First-principles data

HSE06 run on hexagonal lanthanum(III) oxide (P-3m1), nearest-neighbor Hf_La–Oᵢ pair, most stable geometry for each charge state (remark: the supercell may bias an open shell's anisotropy; not checked against measurements) finished: defect level E(+2/+1) − E_v, hydrostatic strain with ΔV/V₀ = -1.5% = 0.475 eV, defect level E(+2/+1) − E_v, hydrostatic strain with ΔV/V₀ = +1.5% = 0.562 eV, ε(+2/+1) − E_VBM at -2% biaxial (001) strain = 0.420 eV, ε(+2/+1) − E_VBM at +2% biaxial (001) strain = 0.505 eV, defect level E(+2/+1) − E_v in the most stable orientation, uniaxially stressed along [100] to -1% strain = 0.467 eV, defect level E(+2/+1) − E_v in the most stable orientation, uniaxially stressed along [100] to +1% strain = 0.490 eV
PBEsol run on diffusion of the pair of substitutional Sn and a vacancy on Si sites along the coincidence interface of tetragonal MoSi2(110) with Ti-terminated TiN(111), 4:9 heterointerface supercell, azimuthal angle 0.1°, misfit strain of 0.9% and 0.6% accommodated in TiN (remark: the same calculation in r2SCAN missed its lab check; an idealized interface; may be too low, as the bulk's cell is small) finished: energy of the defect at the boundary minus that of the same defect in bulk MoSi₂ = -1.71 eV
RPBE//rev-vdW-DF2 run on the reaction NH3* + F* → NH2* + HF* on Ru(0001) precovered with 13.8 O per nm², 1.02 nm² cell (remark: the layer rearranges into a higher form than its reference, and a lower one may exist) finished: E_act vs. separately adsorbed reactants = 0.34 eV, reverse activation energy relative to the separately adsorbed products = 0.85 eV, difference in gas-referenced transition-state energy between the covered and clean surfaces (covered − clean) = 1.94 eV
r2SCAN+rVV10 run on otherwise clean InN(10-10) surface, reaction H* + H* → H2(g) (recombinative desorption) at two top atoms that face each other across a trough (In-H and N-H), cell cross-section 1.61 nm² parallel to the surface finished: E_ZPE(TS) − E_ZPE(initial state) = -0.09 eV, ΔZPE of reaction (to separated products) = -0.19 eV